{"compound": "CH3O* → CH3* + O* on Ru(0001)", "method": "harmonic transition-state theory on r2SCAN+rVV10//rev-vdW-DF2", "remark": "the same calculation in rev-vdW-DF2 missed its lab check on barriers", "log10 of the forward rate constant in s⁻¹ (200 °C)": -0.4, "log10 of the forward rate constant in s⁻¹ (300 °C)": 2.0, "log10 of the forward rate constant in s⁻¹ (400 °C)": 3.6, "log10 of the backward rate constant in s⁻¹ (300 °C, per site at unit coverages)": -8.8}
{"compound": "CC(CF3)O(ads) → CF3CO(ads) + C(ads) on Rh(211)", "method": "harmonic transition-state theory on r2SCAN+rVV10//rev-vdW-DF2", "remark": "the same calculation in rev-vdW-DF2 missed its lab check on barriers; the slab's lower magnetic state isn't used", "log10 of the forward rate constant in s⁻¹ (200 °C)": 0.6, "log10 of the forward rate constant in s⁻¹ (300 °C)": 2.8, "log10 of the forward rate constant in s⁻¹ (400 °C)": 4.4, "log10 of the backward rate constant in s⁻¹ (300 °C, per site at unit coverages)": 0.6}
{"compound": "*MoO2Cl2 + *Si → *MoO2Cl + *SiCl on Mo(111)", "method": "harmonic transition-state theory on r2SCAN+rVV10//rev-vdW-DF2", "remark": "the same calculation in rev-vdW-DF2 missed its lab check on barriers", "log10 of the forward rate constant in s⁻¹ (200 °C, per site at unit coverages)": 5.8, "log10 of the forward rate constant in s⁻¹ (300 °C, per site at unit coverages)": 7.4, "log10 of the forward rate constant in s⁻¹ (400 °C, per site at unit coverages)": 8.2}